LDA predicts that a Pb dopant on an Al site (site 4 of 6) in GaAl₃As₄ (space group No. 160) (sublattice concentration 1/18) has a calculated gap between filled and empty levels of 0.000 eV. r2SCAN+SOC predicts that a (110)-oriented Zr₂PdGa surface (space group No. 123) (8.5 Å thick film) has a density of states within about 0.2 eV of the Fermi level of 0.992 states/eV per atom. TM gives a freestanding sheet of Hf₂SnS₆ (space group No. 162) (N = 3 layers) an electron affinity of 5.71 eV. MACE-MPA-0 (machine-learned potential) gives a (111)-oriented WIr₃ surface (space group No. 221) (8.9 Å thick film) a surface energy of 2.33 J/m². GGA-PBEsol predicts that a (101̄0)-oriented KSrSb surface (space group No. 194) (10.0 Å thick film) has a work function of 3.55 eV. PBEsol+D3(BJ) gives InGa₄Al₃N₈ (space group No. 6) a calculated widest gap near the Fermi level of 1.900 eV and a calculated gap between filled and empty levels of 1.900 eV. LDA predicts that Cs₂In₂As₂O (space group No. 12) has a volume of 27.8 Å³ per atom. GGA-PBEsol predicts that neutral Au on the Sn site (site 2 of 3) in AuCu₅Sn₃Bi₃ (space group No. 156) (36-site supercell) has a density of states within about 0.4 eV of the Fermi level of 0.373 states/eV per atom.